Simulation summary

Calculations on Li8Fe3N6 (space group Ibam) with r²SCAN yield a magnetic moment of 0.0 μB/atom.
With GGA-PBE, we obtain for Ti2RhIr (space group I4/mmm) a magnetic moment of 0.0 μB/atom.
Calculations on Cr7Ni2Sb8 (space group P1) with r²SCAN yield a magnetic moment of 1.4 μB/atom.
With r²SCAN+rVV10, we obtain for RbNa3Pt2C4 (space group C2) a magnetic moment of 0.0 μB/atom.